{"formula": "oxygen-doped SiGe (F-43m) with a dopant concentration of 3.7×10²⁰ atoms/cm³ (1.56% of the germanium replaced)", "case": "ordered alloy, periodic array of neutral dopants, at the undoped r2SCAN lattice, site symmetry mm2, no spin-orbit coupling", "xc": "LAK on r2SCAN geometries", "remark": "not checked against measurements", "folding-corrected conduction band slope dE/dk relative to the undoped band's, at the energy one electron per dopant would fill up to": 1.06, "conduction-band unfolding weight at the nominal Fermi energy for one electron per impurity [%]": 65, "O contribution to the conduction band at the energy reached by filling it with one electron per dopant [%]": 1.7, "conduction-band character from the original atom on the dopant site before substitution, at the one-electron-per-dopant Fermi level [%]": 0.8}
{"formula": "clean AlN(10-10)", "case": "ordered monolayer of the carboxylic acid C7H6O2 (R-COOH → RCOO* + H*, R = phenyl, H* on a surface anion), packing density 2.59 molecules/nm², 2 per supercell", "xc": "rev-vdW-DF2", "remark": "this kind of calculation missed its lab check", "monolayer thickness (top atom of the uncoated surface to top atom of the molecules, excluding H) [angstrom]": 5.3}
{"formula": "α-cristobalite SiO2(101) surface with 4.9 single silanol groups/nm²", "case": "reaction Zn-O-H* + AlMe3 → Zn-O-AlMe2* + CH4 (next cycle's ligand exchange; following O-H* + ZnMe2 → O-ZnMe* + CH4 and then O-ZnMe* + H2O → O-Zn(OH)* + CH4; the grafted Zn is bonded to one O and one OH of the surface), slab area 1.63 nm² per cell", "xc": "HSE06-D3(BJ)//r2SCAN+rVV10 with a ωB97M-V cluster correction", "remark": "r2SCAN+rVV10 missed its lab check on barriers", "activation energy from the adsorbed state [eV]": 1.30, "ΔE‡ relative to separated reactants [eV]": -0.55, "reverse barrier height measured from the adsorbed product state [eV]": 1.49}
{"formula": "cation-codoped polar orthorhombic Hf0.5Zr0.5O2 containing Mg (3.12% of cation sites) and W (3.12% of cation sites)", "case": "stress-free, one Hf15Zr15MgWO64 SQS, homogeneous ferroelectric reversal along the tetragonal-mediated path", "xc": "HSE06 on r2SCAN+rVV10 geometries", "remark": "not checked against measurements; the tetragonal structure is no minimum here, so the path may pass by others", "transition-state energy for polarization switching, relative to the initial polar state [meV per formula unit]": 49.6}
{"formula": "hydroxylated m-ZrO2(-111) slab carrying 4.5 bridging OH groups per square nanometre", "case": "reaction O-H* + Ti(OiPr)4 → O-Ti(OiPr)3* + iPrOH (first ligand exchange), slab area 1.33 nm² per cell", "xc": "r2SCAN+rVV10", "remark": "charges from the smooth valence density", "effective Bader charge at the TS geometry of the H atom taking part in the reaction [e]": 0.65, "effective Bader charge at the TS geometry of the Ti atom taking part in the reaction [e]": 2.32}
{"formula": "Ti_Ru defect 0.3 Å below the Ru(10-11) surface", "xc": "r2SCAN+rVV10 on rescaled rev-vdW-DF2 geometries", "remark": "the same calculation in rev-vdW-DF2 missed its lab check on pure metals", "energy to replace one ruthenium atom with titanium using the elemental solids as reservoirs [eV]": -1.38, "segregation energy E_seg with respect to the same type of site at a depth of 4.4 Å (negative if this site is favoured) [eV]": -0.22}
{"formula": "a free-standing (111) film of 10 cation layers cut from polar orthorhombic (Pca21) HfO2", "case": "polar axis c, bare", "xc": "r2SCAN+rVV10", "remark": "not checked against measurements; includes the effect of the field from its faces' net charge", "surface excess energy per unit area relative to the parent crystal, averaged over both sides [J m-2]": 1.959, "energy with respect to the bulk monoclinic (P21/c) phase [meV per cation]": 319.4}
{"formula": "clean (010) surface of β-Ga2O3", "case": "C atom (bonded to 3 H and C; C-C 1.52 Å) of intact adsorbed acetylacetone (enol), adsorbed at an areal density of 0.73/nm²", "xc": "r2SCAN ΔSCF on r2SCAN+rVV10 geometries", "remark": "not checked against measurements; the surface is metastable, as it has a lower form; at best metastable, as a reacted form is lower; a bond of the surface opens", "ΔEB(C 1s) relative to C bound to 3 H and C (non-H neighbor at 1.49 Å) in the free Hacac molecule [eV]": -1.26, "initial-state part of the C 1s shift (relative to C bonded to 3 H and C in gaseous Hacac, 1.49 Å from its heavy neighbour) [eV]": -0.06, "final-state (screening) part of the C 1s shift (relative to C bonded to 3 H and C in gaseous Hacac, 1.49 Å from its heavy neighbour) [eV]": -1.20}
{"formula": "hydroxylated α-Al2O3(0001) surface with 15.3 bridging OH groups per nm²", "case": "band of the bend of OH bonded to two Al (the 2nd highest in wavenumber of 7 such; 2 modes per cell) at the reacting site before the step O-H* + (O)2MoF4* → (O)3MoF3* + HF (earlier: MoF6 binds at O-H and loses F as HF, then the grafted group loses F as HF to another O-H), supercell cross-section 1.4 nm²", "xc": "rev-vdW-DF2", "remark": "not checked against measurements", "integrated IR absorption intensity per cell, polarised along the surface normal [km/mol]": 7.1}
{"formula": "amorphous phase of In-Ga-Zn-O with 1:1:2 cation stoichiometry", "case": "O atom (bonded to 3 In and 1 Zn at 2.03 to 2.39 Å), melt-quench model no. 8, without defects", "xc": "LAK on r2SCAN geometries", "remark": "such values missed their lab check; a learned potential made the glass", "¹⁷O quadrupolar coupling constant C_Q [MHz]": 1.80}
{"formula": "a Ga vacancy near the interface of SiO2 on the polar faces of Al0.25Ga0.75N", "case": "3.9 Å into the Al0.25Ga0.75N from interface 2, the N face, (000-1), of Al0.25Ga0.75N against SiO2, at a site bonded to 4 N, Fermi level at the VBM of Al0.25Ga0.75N, against α-Ga", "xc": "HSE", "remark": "one site in one model; the defect moves or rebonds away from this site; not converged with the cell's size; a hybrid's energy for a metal is a doubtful reference; not checked against measurements", "formation energy, charge state +3 [eV]": 3.77}
{"formula": "bare W(110)", "case": "C atom (in CO; bonded to O, and to 2 W of the surface) of the adsorbed product of the step Co(C5H5)(CO)* → Co(C5H5)* + CO* (earlier: CoCp(CO)2 dissociates at its bond to CO), coverage 0.88 per nm²", "xc": "RPBE ΔSCF on r2SCAN+rVV10 geometries", "remark": "its lab check passed, but had no case like this; the product may have lower forms", "C 1s core-level binding energy relative to EF (calibrated against one experimental peak) [eV]": 284.93}